Within r2SCAN meta-GGA, orthorhombic LaSi2SrZn2 (Pmma) is found to have a lattice parameter a of 8.936 Å, a cell parameter along the b axis of 4.230 Å, a unit cell dimension c of 7.322 Å, a crystal density of 4.962 g cm⁻³ and an average nearest-neighbor distance ⟨d_NN⟩ of 2.718 Å.